Computed values

H_i near the a-HfO$_2$/a-Al$_2$O$_3$ interface, 1.9 Å into the amorphous Al2O3 from interface 1, bonded to 1 O at charge +1, bonded to 2 Al at charge -1, Fermi level at the VBM of amorphous HfO2, against H2 molecules by HISS (remark: one site in one model; not converged with the cell's size; not checked against measurements) => formation energy (charge -1) 4.89 eV
V_Si near the interface of SiO$_2$ on the polar faces of 4H-SiC, model 4, 1.3 Å into the 4H-SiC from interface 2, the C face, (000-1), of 4H-SiC against SiO2, at a site bonded to 4 C, Fermi level at the VBM of 4H-SiC, against Si by HISS (remark: one site in one model; not checked against measurements) => formation energy (charge -3) 15.45 eV, formation energy (charge -4) 20.45 eV
NH$_2$ adsorbed on the Rh(211) surface with 1.7 preadsorbed acetylacetonate ligands per nm², 1.78 nm² cell, acac: acetylacetonate by optB88-vdW//rev-vdW-DF2 (remark: the same calculation in rev-vdW-DF2 missed its lab check on clean surfaces) => formation energy (against NH3(g) and H2(g)) -0.94 eV
atomic H adsorbed on Si-terminated NiSi2(111) precovered with 5.2 CH3 per nm², 1.15 nm² cell by r2SCAN+rVV10//rev-vdW-DF2 (remark: the same calculation in rev-vdW-DF2 missed its lab check on clean surfaces) => formation energy (against H2(g)) -0.39 eV, change in adsorption energy from the clean surface (positive if weaker) 0.03 eV
surface-bound CH$_2$OH on aluminum-terminated Ni$_2$Al$_3$(10$\bar{1}$1) by RPBE//rev-vdW-DF2 (remark: the same calculation in rev-vdW-DF2 missed its lab check) => formation energy (against CH4(g), H2O(g) and H2(g)) 0.80 eV
CpM(cyclo[CH$_2$CH$_2$CHCHCH$_2$CHCHCH]) with M = Ir on Ir(100) by rev-vdW-DF2 (remark: this method missed its lab check; an adsorbate's ring lies on the surface, and has nearly left its metal) => formation energy (against Ir(s), CH4(g) and H2(g)) 9.88 eV
MoO(OH)Br$_2$ on (110)-oriented tetragonal MoSi$_2$ with a mixed Mo/Si terminating layer by RPBE//rev-vdW-DF2 (remark: the same calculation in rev-vdW-DF2 missed its lab check) => formation energy (against Mo(s), HBr(g), H2O(g) and H2(g)) -3.14 eV
La_Hf defect near the interface between amorphous HfO$_2$ and the amorphous SiO$_2$ beneath it, 0.4 Å into the amorphous SiO2 from interface 2, at a site bonded to 7 O, Fermi level at the VBM of amorphous HfO2, against double hcp La and hcp Hf by HISS (remark: one site in one model; a hybrid's energy for a metal is a doubtful reference; not checked against measurements) => formation energy (charge -1) 3.73 eV
CH$_3$CC adsorbed on (110)-oriented, Al/Ni-terminated NiAl after prior adsorption of 5.3 Al(CH$_3$) per nm², 0.94 nm² cell by RPBE//rev-vdW-DF2 (remark: the same calculation in rev-vdW-DF2 missed its lab check on clean surfaces) => formation energy (against CH4(g) and H2(g)) 4.83 eV, change in adsorption energy from the clean surface (positive if weaker) 0.31 eV
CH$_3$CH$_2$CH$_2$CH adsorbed on the Al/Ru-terminated RuAl(110) surface by r2SCAN+rVV10//rev-vdW-DF2 (remark: the same calculation in rev-vdW-DF2 missed its lab check; some starts fell apart, so it may be short-lived; the slab's lower magnetic state isn't used) => formation energy (against CH4(g) and H2(g)) 2.34 eV
adsorbed CH$_3$CH$_2$CH$_2$CH on the Al/Cu-terminated (001) facet of the η2 phase of CuAl (lattice parameters a > c > b) by r2SCAN+rVV10//rev-vdW-DF2 (remark: the same calculation in rev-vdW-DF2 missed its lab check) => formation energy (against CH4(g) and H2(g)) 2.97 eV
interstitial H in the GeO$_2$/Ge(001) interface region, 0.3 Å into the amorphous GeO2 from interface 2, bonded to 1 O at charge +1, bonded to 1 O at charge -1, Fermi level at the VBM of Ge, against H2 molecules by HSE06 (remark: one site in one model; the H stays a proton, with its electrons on the stack's own atoms; not checked against measurements) => formation energy (charge 0) 0.82 eV
NH$_2$NH on CO-precovered Ru(0001) (9.8 CO/nm²), 1.02 nm² cell by optB88-vdW//rev-vdW-DF2 (remark: the same calculation in rev-vdW-DF2 missed its lab check on clean surfaces) => formation energy (against NH3(g) and H2(g)) -0.30 eV, change in adsorption energy from the clean surface (positive if weaker) -0.38 eV
interstitial O near the interface of amorphous Al2O3 on amorphous InGaZn4O7, 0.7 Å into the amorphous Al2O3 from interface 1, bonded to 1 Al + 3 Zn at charge +1, bonded to 1 Al + 1 Ga + 1 Zn at charge -2, Fermi level at the VBM of amorphous InGaZn4O7, against O2 molecules by HSE06 (remark: one site in one model; not converged with the cell's size; not checked against measurements) => formation energy (charge -2) 3.90 eV
interstitial H near the interface of pseudomorphic In0.5Ga0.5As on InP(001), 3.1 Å into the In0.5Ga0.5As from interface 1, bonded to 1 As at charge +1, bonded to 1 Ga at charge -1, Fermi level at the VBM of In0.5Ga0.5As, against H2 molecules by HSE06 (remark: one site in one model; not checked against measurements) => formation energy (charge +1) 0.61 eV, formation energy (charge 0) 1.71 eV, formation energy (charge -1) 2.10 eV
OH on the Si-terminated (111) surface of CoSi$_2$ precovered with 9.9 N/nm², 1.12 nm² cell by RPBE//rev-vdW-DF2 (remark: the same calculation in rev-vdW-DF2 missed its lab check on clean surfaces; the surface itself rearranges; the layer rearranges into a higher form than its reference, and a lower one may exist; may include a further rebuilding of the surface) => formation energy (against H2O(g) and H2(g)) -1.67 eV, change in adsorption energy from the clean surface (positive if weaker) -1.28 eV
self-trapped holes (a peroxide at charge +2) in amorphous Ga-Zn oxide (Ga:Zn = 2:1), on atoms within a few Å of an O site at the top of the valence band, originally bonded to Ga at 1.82 Å, Zn at 1.85 Å, Zn at 1.91 Å, Fermi level at the conduction band minimum, against the perfect film by DD-PBE0 (remark: a learned potential made the glass; not checked against measurements, and a related check on crystals missed; one site in one model) => formation energy (charge +2) 5.93 eV
substitutional fluorine impurity (F_O) in amorphous In-Ga-Zn-O of composition In:Ga:Zn = 2:3:1, at an O site originally bonded to Ga at 1.91 Å, Zn at 1.95 Å, Zn at 1.98 Å, In at 2.20 Å, Fermi level at the conduction band minimum, against ½F2 and ½O2 by HISS (remark: a learned potential made the glass; not checked against measurements; one site in one model; a lower form of another sort isn't counted) => formation energy (charge +1) -0.15 eV
O-precovered (12.1 atoms/nm²) Si termination of tetragonal WSi$_2$(112) with one H adatom added, 1.24 nm² cell by rev-vdW-DF2 (remark: this method missed its lab check on clean surfaces; the surface itself rearranges; the layer rearranges into a higher form than its reference, and a lower one may exist; may include a further rebuilding of the surface) => formation energy (against H2(g)) -0.06 eV, change in adsorption energy from the clean surface (positive if weaker) 0.51 eV
atomic Nb on NbSi$_2$(10$\bar{1}$2), Si termination, precovered by 15.6 Si per nm², 1.53 nm² cell by optB88-vdW//rev-vdW-DF2 (remark: the same calculation in rev-vdW-DF2 missed its lab check on clean surfaces; the surface itself rearranges; the layer rearranges into a lower form than its reference; an adsorbed state may be short-lived; the layer has a lower arrangement that the search missed; the layer is metastable) => formation energy (against Nb(s)) -1.05 eV, change in adsorption energy from the clean surface (positive if weaker) -1.39 eV
substitutional fluorine impurity (F_O) in an amorphous oxide of Ga and Zn in the atomic ratio 1:1, at an O site originally bonded to Ga at 1.85 Å, Ga at 1.89 Å, Zn at 2.12 Å, Zn at 2.25 Å, Fermi level at the conduction band minimum, against ½F2 and ½O2 by DD-PBE0 (remark: a learned potential made the glass; not checked against measurements; one site in one model) => formation energy (charge +1) 0.46 eV, formation energy (charge -1) -0.12 eV
Ni(PF$_3$) adsorbed on Ni-terminated δ-Ni$_2$Si(100) (axes b < a < c) precovered with 15.3 Si per nm², 1.05 nm² cell by RPBE//rev-vdW-DF2 (remark: the same calculation in rev-vdW-DF2 missed its lab check on clean surfaces) => formation energy (against Ni(s), HF(g), PH3(g) and H2(g)) -2.22 eV, change in adsorption energy from the clean surface (positive if weaker) 0.03 eV
molecular O$_2$ interstitial defect in amorphous InZnO (In/Zn = 1/2), at a site beside a void where it rests at charge 0 as a triplet O2 molecule, with O bonded to Zn at 2.44 Å, and O bonded to Zn at 2.21 Å, Zn at 2.38 Å, Fermi level at the conduction band minimum, against O2 gas by r2SCAN (remark: a learned potential made the glass; not checked against measurements, and a related check on crystals missed; without dispersion; one site in one model; in a larger cell the conduction band may take its electrons) => formation energy (charge -2) 0.54 eV
interstitial Cl near the interface of HfO2/SiO2 on Si(001) (model 2), 1.7 Å into the amorphous SiO2 from interface 4, the lower (001) face of Si against SiO2, bonded to 1 Si at charge +1, bonded to 1 Hf + 1 Si at charge -1, Fermi level at the VBM of Si, against Cl2 molecules by HSE06 (remark: one site in one model; its rebonding leaves an atom further out short of a bond; not converged with the cell's size; not checked against measurements) => formation energy (charge +1) -0.87 eV
an O vacancy near the interface of nitrided SiO2 on Si(001), 4.0 Å into the amorphous SiO2 from interface 1, at a site bonded to 2 Si, Fermi level at the VBM of Si, against O2 molecules by HISS (remark: one site in one model; not checked against measurements) => formation energy (charge +2) 7.15 eV, formation energy (charge +1) 7.51 eV, formation energy (charge 0) 5.95 eV
atomic Ru adsorbed on Ru/Si-terminated CsCl-type RuSi(110) precovered with 14.4 Si per nm², 0.97 nm² cell by r2SCAN+rVV10//rev-vdW-DF2 (remark: the same calculation in rev-vdW-DF2 missed its lab check on clean surfaces) => formation energy (against Ru(s)) -0.58 eV, change in adsorption energy from the clean surface (positive if weaker) -2.23 eV
Ga vacancy near the interface of SiO$_2$ on the polar faces of GaN, 0.6 Å into the GaN from interface 1, the Ga face, (0001), of GaN against SiO2, at a site bonded to 3 N + 1 O, Fermi level at the VBM of GaN, against α-Ga by r2SCAN (remark: one site in one model; includes a wider rearrangement of the stack; not converged with the cell's size; not checked against measurements) => formation energy (charge +3) 2.90 eV
indium on the arsenic site near the HfO$_2$/indium-terminated InAs(001) interface, 5.0 Å into the InAs from interface 2, the lower cation-terminated (001) face of InAs against HfO2, at a site bonded to 4 In, Fermi level at the VBM of InAs, against tetragonal In and grey As by HISS (remark: one site in one model; includes a wider rearrangement of the stack; its depth differs with its charge; a hybrid's energy for a metal is a doubtful reference; not checked against measurements) => formation energy (charge +4) 2.30 eV
Hf_Ga defect near the interface between amorphous HfO$_2$ and the amorphous InGaZnO$_4$ beneath it, 2.2 Å into the amorphous InGaZnO4 from interface 1, at a site bonded to 5 O, Fermi level at the VBM of amorphous InGaZnO4, against hcp Hf and α-Ga by r2SCAN (remark: one site in one model; not checked against measurements) => formation energy (charge +1) -6.34 eV
N_O defect near the interface between amorphous Al$_2$O$_3$ and the amorphous InGaZnO$_4$ beneath it, 6.6 Å into the amorphous InGaZnO4 from interface 2, at a site bonded to 2 Ga + 1 In + 1 Zn, Fermi level at the VBM of amorphous InGaZnO4, against N2 molecules and O2 molecules by r2SCAN (remark: one site in one model; includes a wider rearrangement of the stack; not converged with the cell's size; an unsure charge correction; its depth differs with its charge; not checked against measurements) => formation energy (charge +2) 2.84 eV
V_O in a-In-Mg-O (In:Mg = 5:1), mean over sites, Fermi level at the conduction band minimum, against ½O2 by HSE06 (relaxed in HSE06) (remark: a learned potential made the glass; not checked against measurements; some of its traps are shallow in r2SCAN, and may ionise in a larger cell) => formation energy (charge 0) 3.28 eV
atomic O on mixed-terminated (Al/Co) CoAl(110) precovered with 6.6 AlCl species per nm², 0.91 nm² cell by RPBE//rev-vdW-DF2 (remark: the same calculation in rev-vdW-DF2 missed its lab check on clean surfaces) => formation energy (against H2O(g) and H2(g)) -0.14 eV, change in adsorption energy from the clean surface (positive if weaker) 0.17 eV